Calculated properties

According to HSE, BaSrLa4Zn2O10 (space group I422) (remark: doubtful: it includes the strain energy of another functional's geometry) has an energy of mixing from BaLa2ZnO5 and SrLa2ZnO5 in the I4/mcm structure of 0.471 meV/atom.